Computed values

Formula & Space group & experiment & Functional & m$_{e}$* [m0] \\
\hline
Mg$_{3}$B$_{7}$O$_{13}$S & I$\bar{4}$c2 & - & r2SCAN meta-GGA & 8.50 \\
MgNbRuAl & F$\bar{4}$3m & - & r2SCAN meta-GGA & 0.35 \\
NaRhSi$_{2}$O$_{6}$ & C2/c & - & r2SCAN meta-GGA & 2.00 \\
LiNb$_{3}$O$_{8}$ & Cmcm & - & r2SCAN meta-GGA & 1.10 \\
Tl$_{4}$Ca$_{3}$F$_{10}$ & I4/mmm & - & r2SCAN meta-GGA & 0.72 \\
CsRbCuBr$_{4}$ & P2$_{1}$/m & - & r²SCAN+rVV10 & 3.10 \\
Na$_{4}$CeAc$_{3}$S$_{8}$ & R$\bar{3}$m & - & r²SCAN+rVV10 & 13.00 \\
C$_{19}$H$_{17}$NS & P$\bar{1}$ & - & r²SCAN+rVV10 & 3.00 \\
SrMo$_{2}$O$_{4}$(PO$_{4}$)$_{2}$ & P2$_{1}$/c & - & r2SCAN meta-GGA & 12.00 \\
TlCdSeCl & P3m1 & - & r²SCAN+rVV10 & 0.24 \\
CuV$_{6}$O$_{15}$ & P1 & - & r²SCAN+U & 5.30 \\
Rb3Li2PbCl9 & P-3m1 & - & r²SCAN+rVV10 & 0.54 \\
RbBa$_{2}$PuBr$_{8}$ & Pmmm & - & r²SCAN+rVV10 & 38.00 \\
KRhNpS$_{3}$ & Cmcm & - & r2SCAN meta-GGA & 1.70 \\
BaAg$_{8}$S$_{5}$ & P2$_{1}$/m & - & r2SCAN meta-GGA & 0.35 \\
GaAs & - & electron mass 0.067 m_e (zinc blende, 0 K) & r2SCAN meta-GGA & 0.06 \\